Calculated properties

| Formula | Case | Theory | Average W–Cl bond length [Å] | Average W–N bond length [Å] | Shortest non-bonded Cl...H distance between molecules [Å] | Shortest non-bonded C...H distance between molecules [Å] | Minimum intermolecular H–H distance [Å] |
|---|---|---|---|---|---|---|---|
| solid W(NtBu)2(py)2Cl2 | molecular crystal, space group Pna21, 4 formula units per primitive cell | rev-vdW-DF2 | 2.425 | 2.095 | 2.61 | 2.70 | 2.15 |